## BeCu2PbSe4 (space group Ama2)
DFT (r2SCAN) results
volumetric mass density: 6.071 g/cc
mean NN distance: 2.363 angstrom
lattice parameter a: 7.945 angstrom
lattice parameter b: 7.975 angstrom
unit cell dimension c: 11.38 angstrom